## Sr2CaIr in #62, neutral Xe interstitial (Xe(i)), 32-site supercell
HSE03 results
density of states within about 0.4 eV of the Fermi level: 0.467 states/eV per atom

## SrCuBiS3 in P21/m, (010) surface, 3.9 Å film
vdW-DF2 results
ionization potential: 4.82 eV